Computed values

Mg2ScSbO6 (space group R3), neutral Sc vacancy, 40-atom cell, from the pure elements; r2SCAN+rVV10; ΔEf: 14.6 eV
GeSi2 (space group I41/amd, tetragonal), (100) surface, film thickness: 7.8 Å, termination: H; DFT-HSE06; theoretical band gap: 1.8 eV